compound & case & functional & remark & E$_{ads}$ of the molecule (negative = bound) [eV] \\
\hline
a-Al$_{2}$O$_{3}$ (7.2 OH/nm²) & Mo(CO)6 adsorbed on a full inhibitor layer of methanesulfonic acid (bound by MeSO3H + OH* → CH3SO3* + H2O; 3.6 per nm²), surface cell area 1.11 nm² & ωB97M-V//r2SCAN+rVV10 & not checked against measurements; one patch of a glass that a learned potential made; the slab has a lower form & -0.61 \\
bare Mo(110) & tetrakis(dimethylamido)hafnium adsorbed on a full inhibitor layer of acetic acid (bound by AcOH → C2H3O* + O* + ½ H2; 3.9 per nm²), less one molecule per cell,, 1.54 nm² cell & r2SCAN+rVV10 & not checked against measurements & -1.76 \\
amorphous Si3N4 with 4.3 NH2 and 4.3 NH per nm² & tetrakis(dimethylamido)hafnium adsorbed on a full inhibitor layer of 2,2,6,6-tetramethyl-3,5-heptanedione (enol) (bound by Hthd + NH2* → C11H19O2* + NH3; 1.7 per nm²), 1.16 nm² cell & optB88-vdW//r2SCAN+rVV10 & not checked against measurements; one patch of a glass that a learned potential made; the slab has a lower form & -0.93 \\
a-SiO$_{2}$ (4.1 OH/nm²) & HfCl4 adsorbed on a full inhibitor layer of bis(dimethylamino)dimethylsilane (bound by SiMe2(NMe2)2 + H* → SiC4H12N* + C2H7N; 2.1 per nm²), surface cell area 1.45 nm² & ωB97M-V//r2SCAN+rVV10 & not checked against measurements; one patch of a glass that a learned potential made; the slab has a lower form & -1.35 \\
a-HfO$_{2}$ (6.7 OH/nm²) & HfI4 adsorbed on a full inhibitor layer of (dimethylamino)trimethylsilane (bound by SiMe3(NMe2) + H* → SiC3H9* + C2H7N; 2.5 per nm²), surface cell area 1.19 nm² & HSE06-D3(BJ)//r2SCAN+rVV10 & not checked against measurements; one patch of a glass that a learned potential made & -1.57 \\
bare tungsten(110) & MoOF4 adsorbed on a full inhibitor layer of acetic acid (bound by AcOH → C2H3O2* + ½ H2; 7.4 per nm²), surface cell area 1.48 nm² & r2SCAN+rVV10 & not checked against measurements; the adsorbed precursor is ionized, so this holds only at about one per cell & -1.50 \\
bare ruthenium(0001) & tricarbonyl(2,3-dimethylbutadiene)ruthenium adsorbed, surface cell area 1.01 nm² & rev-vdW-DF2//r2SCAN+rVV10 & this method missed its lab check on desorption & -3.49 \\
a-TiO$_{2}$ (4.1 OH/nm²) & MoCl5 adsorbed on a full inhibitor layer of trimethoxy(propyl)silane (bound by Si(nPr)(OMe)3 + H* → SiC5H13O2* + CH4O; 2.0 per nm²), surface cell area 1.46 nm² & r2SCAN+rVV10 & not checked against measurements; one patch of a glass that a learned potential made & -0.79 \\
bare copper(111) & MoOF4 adsorbed, surface cell area 0.88 nm² & optB88-vdW//r2SCAN+rVV10 & not checked against measurements & -0.74 \\
clean Si$_{0.5}$Ge$_{0.5}$(100)-p(2×2) with buckled dimers & AsH3 adsorbed, surface cell area 1.22 nm² & optB88-vdW//r2SCAN+rVV10 & not checked against measurements; one random arrangement of the alloy & -0.80 \\
hydroxylated m-ZrO$_{2}$($\bar{1}$11) with 4.5 × 10¹⁴ bridging OH/cm² & H2 adsorbed on a full inhibitor layer of (dimethylamino)trimethylsilane (bound by SiMe3(NMe2) + H* → SiC3H9* + C2H7N; 3.0 per nm²), surface cell area 1.33 nm² & ωB97M-V//r2SCAN+rVV10 & r2SCAN+rVV10 missed its lab check on layers' densities and losses & -0.04 \\
Cu2O(100) with 5.6 bridging OH per nm² (a model of copper's native oxide) & H2O adsorbed on a full inhibitor layer of butylphosphonic acid (bound by BuPO3H2 + OH* → PC4H10O3* + H2O; 5.6 per nm²), 1.43 nm² cell & HSE06-D3(BJ)//r2SCAN+rVV10 & r2SCAN+rVV10 missed its lab check on layers' densities and losses & -0.13 \\
clean C54-TiSi$_{2}$(001) & MoOCl4 adsorbed, surface cell area 1.57 nm² & optB88-vdW//r2SCAN+rVV10 & not checked against measurements; a lower, reacted state exists; the slab has a lower form & -6.39 \\
silicon (100) surface, 2×1 dimer reconstruction, with one hydrogen atom on each dimer atom & Si2Cl6 adsorbed, surface cell area 1.18 nm² & HSE06-D3(BJ)//r2SCAN+rVV10 & not checked against measurements & -0.70 \\
amorphous WO3 with 4.1 OH per nm² (a model of tungsten's native oxide) & bis(ethylcyclopentadienyl)ruthenium adsorbed on a full inhibitor layer of bis(dimethylamino)dimethylsilane (bound by SiMe2(NMe2)2 + 2 H* → SiC4H13N* + C2H7N; 2.0 per nm²), less one molecule per cell,, 1.46 nm² cell & r2SCAN+rVV10 & not checked against measurements; one patch of a glass that a learned potential made & -1.09 \\
TiN (100), bare & tricarbonyl(trimethylenemethane)ruthenium adsorbed on a full inhibitor layer of hexanethiol (bound by HexSH → C6H13S* + ½ H2; 5.6 per nm²), surface cell area 1.78 nm² & r2SCAN+rVV10 & not checked against measurements; its electronic state is in doubt & -0.30 \\
Ge(100)-p(2×2) (bare surface, buckled dimers) & PH3 adsorbed, surface cell area 1.28 nm² & optB88-vdW//r2SCAN+rVV10 & not checked against measurements & -0.85 \\